DFT results

We ran r2SCAN on an O atom (bonded to 1 In, 1 Ga and 1 Zn; 3.19 Å from the defect) at an O vacancy holding one H (charge -1; as H on metal; the missing O was bonded to 3 In; nearest metals In at 1.9 Å, In at 1.9 Å, In at 2.0 Å, Zn at 2.9 Å and Ga at 3.5 Å) in melt-quenched amorphous InGaZnO4 (quench rate 3 K/ps) (remark: not checked against measurements; a learned potential made the glass; metals trap two of the electrons, and in HSE06 such forms are almost never as stable as charge +1; includes a lasting rearrangement of the glass; without the cell's charged background, about 0.2 eV higher per unit of positive charge; with the core hole its sign may differ) and found that its initial-state chemical shift of the O 1s binding energy from its mean in the defect-free film is -0.27 eV and its change in the atom's initial-state O 1s binding energy on introducing the defect is 0.09 eV.